DFT results

r2SCAN+rVV10 gives the reaction Ga* + 3 F* → Ga vacancy + GaF3(g) at a top Ga atom (originally bonded to 5 F) on amorphous-phase GaF3 (1.39 nm² surface cell) (remark: not checked against measurements; one site of one small amorphous model) an E_des of the etch product of 3.10 eV.